Computed values

With RPBE, we obtain for YZnIn in Imma, orthorhombic (remark: doubtful: it includes the strain energy of another functional's geometry) an energy of formation of -0.35 eV per atom.
With GGA-PBEsol, we obtain for Cd2Hg6SeSTe6 in R3m an energy of formation of -0.20 eV per atom.
With r2SCAN meta-GGA, we obtain for Ge2InSbTe5 in Cm, monoclinic an energy of formation of -0.12 eV per atom.
Calculations on HfTiN2 in P4/mmm, tetragonal with GGA-PBE (remark: doubtful: it includes the strain energy of another functional's geometry) yield an energy of formation of -1.69 eV per atom.
Calculations on SnTiS2Se2 in P3m1 with PBE+D3(BJ) yield an energy of formation of -0.64 eV per atom.
With PBE+D3, we obtain for Al2B2N3P in R3m (remark: doubtful: it includes the strain energy of another functional's geometry) an energy of formation of -0.62 eV per atom.
Calculations on PbSi7C8 in R3m, rhombohedral with PET-OMAD-S (machine-learned potential) yield an energy of formation of 0.06 eV per atom.
With PET-OMAD-S (machine-learned potential), we obtain for SrPb3S2Se2 in R-3m, rhombohedral an energy of formation of -0.91 eV per atom.
Calculations on Ta7Co6 μ phase with GGA-PBE yield an energy of formation of -0.25 eV per atom.
With r2SCAN+D3(BJ), we obtain for Al3N2P in P3m1, trigonal (remark: doubtful: it includes the strain energy of another functional's geometry) an energy of formation of -1.07 eV per atom.
Calculations on K2AgCoF6 in Fm-3m, cubic with GGA-PBE yield an energy of formation of -2.08 eV per atom.
Calculations on TlGaSeTe in R3m, rhombohedral with rev-vdW-DF2 yield an energy of formation of -0.22 eV per atom.
With DFT-LDA, we obtain for CsTe2Se6 in R-3m, rhombohedral an energy of formation of -0.02 eV per atom.
Calculations on InAlO3 in R32, rhombohedral with GGA-PBEsol yield an energy of formation of -2.30 eV per atom.
Calculations on Mo9PtCoCu in P4mm, tetragonal with GGA-PBEsol yield an energy of formation of 0.09 eV per atom.
With GGA-PBEsol, we obtain for Zr2Co2PSb in R3m, rhombohedral an energy of formation of -0.91 eV per atom.
With SevenNet-0 (machine-learned potential), we obtain for Sr2BiNbO6 in Amm2, orthorhombic an energy of formation of -2.41 eV per atom.
Calculations on Ca2Y2CP2 in P-6m2, hexagonal with GGA-PBEsol yield an energy of formation of -0.64 eV per atom.
With GGA-PBE, we obtain for Sn3Si2GeSe12 in P1, triclinic an energy of formation of -0.26 eV per atom.
Calculations on Ge5Si9 in Imm2 with MACE-MPA-0 (machine-learned potential) yield an energy of formation of 0.01 eV per atom.
With MACE-MPA-0+D3(BJ) (machine-learned potential), we obtain for Sn2S3Se in P3m1, trigonal an energy of formation of -0.51 eV per atom.
Calculations on sulvanite-type Cu3TaS4 in P-43m with GGA-PBE yield an energy of formation of -0.63 eV per atom.
With PET-MAD-S 1.6 (machine-learned potential), we obtain for GeSiC2 in I-42d, tetragonal an energy of formation of 0.00 eV per atom.
With GGA-PBEsol, we obtain for Al2GaNP2 in P3m1, trigonal an energy of formation of -0.42 eV per atom.